Simulation summary

crystal	case	functional	remark	result
amorphous Ga-Zn oxide (Ga:Zn = 2:1)	Ga atom (bonded to 4 O; 2.62 Å from the defect) at interstitial H (charge -1; as a hydroxyl; nearest metals Ga at 2.4 Å, Ga at 2.5 Å, Ga at 2.6 Å, Ga at 2.8 Å and Zn at 3.0 Å)	LAK on r2SCAN geometries	such values missed their lab check; a learned potential made the glass; metals trap two of the electrons; includes a lasting rearrangement of the glass	C_Q(⁷¹Ga) -15.6 MHz
a-Ga-Zn-O (cation ratio Ga:Zn = 1:1)	Ga atom (bonded to 4 O at 1.81 to 1.91 Å), quenched structure 4, no defects	r2SCAN meta-GGA	such values missed their lab check; a learned potential made the glass	C_Q(⁷¹Ga) 18.8 MHz; asymmetry parameter η of the electric field gradient tensor 0.60